With DFT (PBEsol), we obtain for ZrMnSi₂ (Pmn2₁) a DOS within ~0.2 eV of EF of 0.423 states/eV per atom, a spin polarisation of the electronic states near the Fermi level of 48.16 % and a largest atomic spin magnetic moment of 1.103 μB.
With DFT (PBE), we obtain for a sheet of BiSbS3 (+1.5% biaxial strain in its plane) an electron band mass of 0.15 mₑ.
Calculations on Zn₂HgSeTe₂ (P3m1) with DFT (PBEsol) (remark: doubtful) yield a polycrystalline shear modulus in the Voigt-Reuss-Hill approximation of 17.80 GPa, a Young's modulus E in the Hill approximation of 47.65 GPa, an elastic stiffness constant C11 of 73.33 GPa, an elastic stiffness constant C12 of 38.29 GPa, an elastic stiffness constant C13 of 32.65 GPa and an elastic stiffness constant C33 of 88.84 GPa.
Calculations on LiGaSiO₄ (C2/m) with HSE06 hybrid DFT yield a calculated minimum direct band gap of 5.532 eV.
With DFT (PBEsol), we obtain for HfZrO₄ (P4̄m2) (at 12 GPa) a mean atomic volume of 10.4 Å³/atom.
With DFT (PBEsol), we obtain for ZrGeSi₂O₈ (C2/m) (+2.4% biaxial strain in the (001) plane) a mean atomic volume of 9.6 Å³/atom.
Experiment gives BaClBr (Pnma) a density of 4.5 g/cm³ (Eu-doped). With DFT (PBE), we obtain for BaClBr (P4/nmm) a theoretical density of 4.227 g/cm^3, a mean nearest-neighbor separation of 3.175 angstrom, a lattice parameter along the a axis of 4.920 angstrom, a c lattice constant of 8.201 angstrom and a mean distance between the chlorine site and the 4 closest atoms of 3.113 angstrom.
With WC, we obtain for CsCl-type MnPt (remark: not the ground state; doubtful) a DOS within ~0.2 eV of EF of 0.739 states/eV per atom, a Fermi-surface average of vF of 4.074 10⁵ m/s and a spin polarisation of the electronic states near the Fermi level of -51.47 %.
With r2SCAN meta-GGA, we obtain for Pt2Pd2GeSi3 (Pm) a mean atomic volume of 15.3 Å³/atom.
With PET-MAD-S 1.6 (machine-learned potential), we obtain for Pd₂SeTe (P6̄m2) (+2% biaxial strain in the (0001) plane) an E_strain of 6.320 meV/atom and an average in-plane normal stress (+ tensile, − compressive) of 2.443 GPa.
Calculations on HfSn₂SiO₈ (Cmm2) with DFT (PBEsol) yield an E_form of -2.42 eV atom⁻¹.
Calculations on ScGaO₃ (Cm) with DFT-LDA yield an electron band mass of 0.43 mₑ.